Calculated properties

spinel MgIn2O4 (space group Fd-3m, #227), interstitial hydrogen
functional: the study of a defect (r2SCAN, against HSE06's band edges)
mid-gap defect formation energy in the most favourable chemical-potential limit: 0.24 eV

YPa3N6 (space group Ia-3)
functional: DFT (r2SCAN)
density: 9.06 g cm⁻³
ΔE vs. competing phases: -10 meV per atom
cohesive energy E_c: 7.11 eV/atom

YAgPoO (space group P4/nmm, #129)
functional: DFT (r2SCAN)
enthalpy of formation: -1.9 eV/atom

Na2CuVO4 (space group Pc)
functional: DFT (r2SCAN)
theoretical E_gap: 1.6 eV